## NiIr2Sn4 (space group R-3m)
r²SCAN results
plasma frequency ω_p: 5.11 eV
RMS Fermi velocity: 6.93 ×10⁵ m/s
ρ_0 × λ: 14.1 ×10⁻¹⁶ Ω m²
minimum plasma energy ħω_p: 2.67 eV
largest principal plasma frequency: 5.96 eV
resistivity × MFP along the best axis: 10.3 ×10⁻¹⁶ Ω m²

## LaSc2O2N (space group P-3m1)
r²SCAN results
plasma frequency ω_p: 3.68 eV
RMS Fermi velocity: 6.35 ×10⁵ m/s
ρ_0 × λ: 24.4 ×10⁻¹⁶ Ω m²
minimum plasma energy ħω_p: 2.81 eV
largest principal plasma frequency: 4.04 eV
resistivity × MFP along the best axis: 21.4 ×10⁻¹⁶ Ω m²